Simulation summary

formula; space group; method; remark; top zone-centre optical mode [1/cm]
Sn4SSeTe2; R3m, rhombohedral; DFT (r2SCAN); without LO-TO splitting; 194